{"compound": "tetragonal Mo5Si3", "space_group": "I4/mcm", "method": "hybrid DFT (HSE06)", "density of states within about 0.4 eV of the Fermi energy [states/eV per atom]": 0.478}
{"compound": "Fe3Mn2Ni3Pt2", "space_group": "P4mm", "system": "(110)-oriented surface, 7.3 Å thick", "method": "r²SCAN+rVV10", "remark": "not the ground state; doubtful: it includes the strain energy of another functional's geometry", "surface energy σ [J/m²]": 2.28}
{"compound": "As2Ga3InN2", "space_group": "P3m1", "system": "neutral As-site vacancy (V_As) (next to 3 Ga and 1 In), simulation box of 32 atoms", "method": "DFT (r2SCAN)", "average outward relaxation of the first-neighbor shell around the defect [angstrom]": -0.411, "maximum host-atom displacement Δr_max [angstrom]": 1.288}
{"compound": "strontium zincate", "space_group": "Cmcm", "method": "DFT (PBEsol)", "maximum zone-centre vibrational frequency of the computational cell [cm⁻¹]": 638.8}